compound, symmetry, system, theory, remark, formation energy per atom [eV per atom], measured
copper aluminium diselenide, "Amm2, orthorhombic", -, GGA-PBE, doubtful: it includes the strain energy of another functional's geometry, -0.35, -
CdHgS₂, "P3m1, trigonal", -, GGA-PBE, -, -0.41, -
YScAlN₃, "C2/m, monoclinic", -, GGA-PBE, -, -1.43, -
V₃MoCo₄Si₄, "P-43m, cubic", -, AM05, doubtful: it includes the strain energy of another functional's geometry, -0.52, -
ReSTe, "F-43m, cubic", -, r²SCAN+SOC, doubtful: it includes the strain energy of another functional's geometry, -0.41, -
Ga₂TeSe, "P3m1, trigonal", "2D sheet, 1-layer-thick film", revPBE+D3(BJ), doubtful: it includes the strain energy of another functional's geometry, -0.30, -
Ir₄C, "Pm-3m, cubic", -, optB88-vdW, doubtful: it includes the strain energy of another functional's geometry, 0.62, -
beta-quartz germania, -, -, r²SCAN, doubtful: it includes the strain energy of another functional's geometry, -1.66, GeO2 (phase not stated): formation enthalpy -538 kJ/mol (298 K)
CoAgAl₄, "R-3m, rhombohedral", -, r²SCAN, doubtful: it includes the strain energy of another functional's geometry, -0.13, -
Cd₄TeSe₃, "P6₃mc, hexagonal", -, GGA-PBE, doubtful: it includes the strain energy of another functional's geometry, -0.56, -
Bi₆Sb₂SeSTe₁₀, "P1, triclinic", -, r²SCAN+D3(BJ)-ATM, doubtful: it includes the strain energy of another functional's geometry, -0.24, -
WC-type vanadium mononitride, -, -, PET-OMAD-S (machine-learned potential), -, -1.41, "VN (B1, Fm-3m): formation enthalpy -217.3 kJ/mol"
cubic Laves phase MgCu₂, -, -, GGA-PBE, doubtful: it includes the strain energy of another functional's geometry, -0.12, formation enthalpy -33.55 kJ/mol (298 K)
RuNi, R-3m, -, GGA-PBE, -, 0.17, -
W3Mo4, C2/m, -, MACE-MPA-0 (machine-learned potential), -, 0.00, -
In₄SnPb₃, "I-42m, tetragonal", -, optB88-vdW, doubtful: it includes the strain energy of another functional's geometry, 0.09, -
cotunnite-type calcium hydride, -, -, GGA-PBE, -, -0.57, "formation enthalpy -45.1 kcal/mol (orthorhombic, C29 type)"
GaBP₂, "R3m, rhombohedral", -, PET-OMat-S (machine-learned potential), -, -0.16, -
Co₄NiSi₁₀, "R-3m, rhombohedral", -, PW91, doubtful: it includes the strain energy of another functional's geometry, -0.42, -
Sc3InAlN5, I4mm, -, GGA-PBEsol, -, -1.40, -
Ta2Nb2CN3, Cmm2, -, PET-OMAD-S (machine-learned potential), -, -1.13, -
AgAu, "P6₃/mmc, hexagonal", -, GGA-PBE, -, -0.04, "Ag0.5Au0.5 (alloy, Fm-3m): formation enthalpy -0.0412 eV/atom (solid solution)"
VCrSe₂, "P-3m1, trigonal", -, SevenNet-0 (machine-learned potential), not the ground state, -0.42, -
Ta₃AsP₂, "Cm, monoclinic", -, r²SCAN, doubtful: it includes the strain energy of another functional's geometry, -0.88, -